Calculated properties

Within r2SCAN meta-GGA, monoclinic ordered Cs₀.₅Rb₁.₅Te (P2₁/m) is found to have a ΔHf of -1.22 eV/atom. triclinic (As₄S₄)₂(SCl₂) (P1) was studied in r2SCAN+D4, where its ΔHf equals -0.15 eV/atom. Within r2SCAN+rVV10, monoclinic LiMnGeF₇ (C2) is found to have a ΔHf of -2.88 eV/atom. orthorhombic TiNbS₂ (Imm2) (no spin) was studied in r2SCAN meta-GGA, where its ΔHf equals -1.37 eV/atom. Within r2SCAN+rVV10, orthorhombic TlWSe₂Br (Pca2₁) is found to have a ΔHf of -0.71 eV/atom. Within r2SCAN meta-GGA, orthorhombic K₅Ba₂MnSi₂ (Amm2) is found to have a ΔHf of -0.21 eV/atom. Within r2SCAN+U+rVV10, triclinic SrMn₂O₄ (P1̄) is found to have a ΔHf of -2.37 eV/atom. RbO4 (I-42m) was studied in r2SCAN meta-GGA, where its ΔHf equals -0.42 eV/atom. Within DFT (PBE), U2AsP (R-3m) is found to have a ΔHf of -0.86 eV/atom. tetragonal SrMg₂P₂ (I4/mmm) was studied in HSE06 hybrid DFT, where its ΔHf equals -0.95 eV/atom. Within r2SCAN+rVV10, trigonal AsTeI (P3m1) is found to have a ΔHf of -0.12 eV/atom. Tl2Zr(BO3)2 (P63) was studied in r2SCAN+rVV10, where its ΔHf equals -2.47 eV/atom.